Simulation summary

| crystal | space group | theory | formation energy [eV/atom] | measured |
|---|---|---|---|---|
| cubic Mg<sub>3</sub>N<sub>2</sub> | - | r²SCAN+rVV10 | -1.0 | formation enthalpy -461 kJ/mol (cubic) |
| tetragonal HgWTi<sub>2</sub> | No. 123 | r²SCAN | -0.1 | - |
| orthorhombic VTi<sub>2</sub>O<sub>5</sub> | No. 63 | r²SCAN+U | -3.0 | - |
| trigonal TlTc<sub>2</sub>Zr<sub>3</sub> | No. 164 | r²SCAN | -0.3 | - |